| Crystal | Case | Method | Remark | Effective phonon energy (charge +4, along the +4/+3 configuration coordinate) [meV] | Relaxation energy (charge +3, from the geometry of charge +4) [eV] | Huang Rhys factor (charge +3, from the geometry of charge +4) | Effective phonon energy (charge +3, along the +4/+3 configuration coordinate) [meV] | Emission width at 0 K (electron capture at charge +4) [eV] |
|---|---|---|---|---|---|---|---|---|
| monoclinic HfO2 | substitutional nitrogen on the oxygen site, O site with Hf coordination number 3 and average bond distance 2.08 Å, supercell moment 1 μB for charge +4, 0 μB for charge +3, metastable atomic arrangement for charge +4 | r²SCAN | it has rearranged away from the named sites; one charge is never the lowest (negative U); such values missed their lab check | 35 | 1.29 | 33 | 33 | 0.56 |